Simulation summary

PET-OMat-S (machine-learned potential) gives HgPSe2 (space group R-3m, no. 166) an elastic stiffness constant C44 of 8.88 GPa, a polycrystalline Poisson's ratio ν (Hill average) of 0.391, a longitudinal wave velocity of the polycrystalline aggregate of 3.233 km/s, a transverse wave speed c_T in a polycrystalline solid of 1.367 km/s and a θ_D from the mean sound velocity of 163.8 K.